{"compound": "K2LiVO4", "space_group": "C2/m", "method": "DFT-r2SCAN", "formation energy [eV/atom]": -2.45}
{"compound": "CrBeB", "space_group": "P-62m", "method": "DFT-PBE", "formation energy [eV/atom]": -0.37}
{"compound": "BaRhSn", "space_group": "P213", "method": "DFT-r2SCAN", "formation energy [eV/atom]": -0.64}
{"compound": "BeB2Te4", "space_group": "I-4", "system": "ISPIN = 1", "method": "DFT-r2SCAN", "formation energy [eV/atom]": 0.07}
{"compound": "GdTaN2", "space_group": "P63/mmc", "method": "DFT-r2SCAN", "formation energy [eV/atom]": -1.54}
{"compound": "CaCoTc2O6", "space_group": "Pmc21", "method": "r²SCAN+U", "formation energy [eV/atom]": -2.00}
{"compound": "Yb2GeS4", "space_group": "P21/m", "method": "DFT-r2SCAN", "formation energy [eV/atom]": -1.49}
{"compound": "LuScCuZn", "space_group": "P4/nmm", "method": "DFT-PBEsol", "formation energy [eV/atom]": -0.30}
{"compound": "Nb4CP3", "space_group": "P63/mmc", "method": "DFT-r2SCAN", "formation energy [eV/atom]": -1.02}
{"compound": "LaMgZn2", "space_group": "Fm-3m", "method": "DFT-PBE", "formation energy [eV/atom]": -0.33}
{"compound": "GeTe (germanium(II) telluride)", "space_group": "P63/mmc", "method": "r²SCAN+D4", "formation energy [eV/atom]": 0.15, "expt.": "GeTe (R3m): formation enthalpy = -33.4 kJ/mol (298 K)"}
{"compound": "MnCo2", "space_group": "P-3m1", "method": "DFT-r2SCAN", "formation energy [eV/atom]": -0.14}
{"compound": "Sr2GdOsO6", "space_group": "C2/m", "method": "DFT-r2SCAN", "formation energy [eV/atom]": -2.70}
{"compound": "CuSc2O4", "space_group": "I4/mmm", "method": "r²SCAN+rVV10", "formation energy [eV/atom]": -2.54}
{"compound": "ScNiGeSi", "space_group": "Cmcm", "method": "DFT-r2SCAN", "formation energy [eV/atom]": -0.63}
{"compound": "Cu2Sc3F15", "space_group": "P2/m", "method": "DFT-r2SCAN", "formation energy [eV/atom]": -3.18}
{"compound": "SbBO3", "space_group": "C2", "method": "DFT-PBE", "formation energy [eV/atom]": -1.83}
{"compound": "LiBe2(BO3)Cl2", "space_group": "C2", "method": "r²SCAN+rVV10", "formation energy [eV/atom]": -2.51}
{"compound": "Li2Rh5Zn2Ga", "space_group": "R-3m", "method": "DFT-r2SCAN", "formation energy [eV/atom]": -0.39}
{"compound": "CeTh2O6", "space_group": "P-3m1", "method": "r²SCAN+U", "formation energy [eV/atom]": -4.11}
{"compound": "Hf6Ru3Au4Sn7", "space_group": "R3", "method": "DFT-r2SCAN", "formation energy [eV/atom]": -0.44}
{"compound": "Ba4FeO5", "space_group": "Cmcm", "method": "r²SCAN+U", "formation energy [eV/atom]": -2.58}
{"compound": "Cs2CuAuI6", "space_group": "I4/mmm", "method": "r²SCAN+rVV10", "formation energy [eV/atom]": -0.83}
{"compound": "BaSO4", "space_group": "P-1", "method": "DFT-r2SCAN", "formation energy [eV/atom]": -2.42, "expt.": "BaSO4 (Pnma): formation enthalpy = -1473.2 kJ/mol, or -2.5448 eV/atom (298 K)"}
{"compound": "hexagonal cobaltous oxide", "method": "r²SCAN+rVV10", "formation energy [eV/atom]": -1.12, "expt.": "CoO (Fm-3m): formation enthalpy = -237.7 kJ/mol (298 K)"}
{"compound": "Rh2MnPb", "space_group": "Fm-3m", "method": "r²SCAN+rVV10", "formation energy [eV/atom]": -0.29}
{"compound": "PrScO3", "space_group": "Pnma", "method": "DFT-PBE", "formation energy [eV/atom]": -3.43}
{"compound": "Ti5Sn", "space_group": "Cmmm", "method": "DFT-r2SCAN", "formation energy [eV/atom]": -0.19}
{"compound": "AgTe2I", "space_group": "P21/c", "method": "r²SCAN+rVV10", "formation energy [eV/atom]": -0.15}
{"compound": "Pb2ZnWO6", "space_group": "R-3", "method": "DFT-r2SCAN", "formation energy [eV/atom]": -1.78}
{"compound": "Y4Co2Zn3", "space_group": "P2/m", "method": "DFT-r2SCAN", "formation energy [eV/atom]": -0.24}
{"compound": "Ca6PtO8", "space_group": "Fm-3m", "system": "ISPIN = 1", "method": "r²SCAN+rVV10", "formation energy [eV/atom]": -2.80}